DFT results

According to ωB97X-D3(BJ), gaseous SnCl2(py) (name: dichloro(pyridine)tin) has a Sn-Cl distance (center to ligand) of 2.396 Å, a Sn-N distance of 2.337 Å, a Cl-Sn-Cl angle of 96 degrees and a Cl-Sn-N angle of 87 degrees.